First-principles data

formula & symmetry & system & method & remark & result \\
\hline
rhombohedral LaAuO$_{2}$ & R-3m & Ni substituting for Au, 25% Ni & PBE+U & - & total magnetic moment per cell 1 μB; highest spin magnetic moment among all atomic sites 0.925 μB \\
rhombohedral LaN$_{3}$O$_{6}$ & R3m & C substituting for N, 16.7% C & DFT (PBEsol) & - & total magnetic moment per cell 1 μB; highest spin magnetic moment among all atomic sites 0.158 μB \\
monoclinic ordered WSe$_{1.25}$S$_{0.75}$ & Cm & Bi substituting for Se (site 3 of 5), 1 in 10 & DFT (PBE) & doubtful: the moment doesn't fit the electron count, so bands are partly filled on this k-mesh & total magnetic moment per cell 0.777 μB; highest spin magnetic moment among all atomic sites 0.202 μB \\
tetragonal ordered W$_{0.75}$Mo$_{0.25}$O$_{3}$ & P4 & Ta substituting for W (site 1 of 3), 1 in 6 & DFT-LDA & doubtful & total magnetic moment per cell 0.309 μB; highest spin magnetic moment among all atomic sites 0.034 μB \\
rhombohedral perovskite potassium metaniobate & - & Hf substituting for Nb, 1 in 7 & DFT (PBEsol) & - & total magnetic moment per cell 0.984 μB; highest spin magnetic moment among all atomic sites 0.063 μB \\
orthorhombic Y$_{2}$PF$_{3}$ & Cmmm & neutral vacant F site (site 1 of 2), 24-atom cell & DFT (r2SCAN) & doubtful: the moment doesn't fit the electron count, so bands are partly filled on this k-mesh & total magnetic moment per cell 0.773 μB; highest spin magnetic moment among all atomic sites 0.061 μB \\
cubic ordered Cd$_{0.75}$Zn$_{0.25}$S & P-43m & neutral vacant Cd site, 32-atom cell & DFT-LDA & doubtful: the moment doesn't fit the electron count, so bands are partly filled on this k-mesh & total magnetic moment per cell 0.717 μB; highest spin magnetic moment among all atomic sites 0.064 μB \\
BaSrHf2O6 & Imm2 & F substituting for O (site 2 of 3), 16.7% F & DFT (r2SCAN) & doubtful & total magnetic moment per cell 0.084 μB; highest spin magnetic moment among all atomic sites 0.013 μB \\
MnCr2O4 & F-43m & neutral O vacancy (site 1 of 2), 28-atom cell & DFT (PBEsol) & - & total magnetic moment per cell 24 μB; highest spin magnetic moment among all atomic sites 3.826 μB \\
HfNCl & - & Nb substituting for Hf in a sheet, 1 in 8 & DFT (r2SCAN) & doubtful & total magnetic moment per cell 0.125 μB; highest spin magnetic moment among all atomic sites 0.056 μB \\
tetragonal ordered BaHf$_{0.5}$Zr$_{0.5}$O$_{3}$ & P4/mmm & N substituting for O (next to 2 Hf), 1 in 18 & DFT (PBEsol) & doubtful & total magnetic moment per cell 1 μB \\
trigonal ordered W$_{0.5}$Mo$_{0.5}$Se$_{2}$ & P-3m1 & Br substituting for Se (site 2 of 4), 1 in 24 & PBE+D3(BJ) & doubtful & total magnetic moment per cell 0.250 μB; highest spin magnetic moment among all atomic sites 0.068 μB \\
tetragonal ReSTe & I-4m2 & In substituting for Re, 1 in 8 & DFT (PBE) & doubtful: the moment doesn't fit the electron count, so bands are partly filled on this k-mesh & total magnetic moment per cell 0.778 μB; highest spin magnetic moment among all atomic sites 0.281 μB \\
rhombohedral La$_{3}$FeO$_{6}$ & R3 & P substituting for O (next to 1 Fe and 3 La), 1 in 18 & DFT (PBEsol) & - & total magnetic moment per cell 14 μB; highest spin magnetic moment among all atomic sites 3.607 μB \\
triclinic niobium oxydiiodide (NbOI$_{2}$) & P1 & neutral vacant Nb site, 32-atom cell & rSCAN & - & total magnetic moment per cell 1 μB; highest spin magnetic moment among all atomic sites 0.426 μB \\
α-NaH$_{2}$N & - & neutral native Na interstitial, 32-atom cell & DFT (PBEsol) & doubtful & total magnetic moment per cell 0.259 μB; highest spin magnetic moment among all atomic sites 0.006 μB \\